Simulation summary

| Crystal | Symmetry | System | Theory | Mean B–C distance (defect B to 3 C neighbours) [Å] |
|---|---|---|---|---|
| 4H-SiC | #186 | boron in an interstitial position (Bᵢ), 4H host, defect with charge +1 and trigonal C3v symmetry | RPBE at r2SCAN's lattice | 1.738 |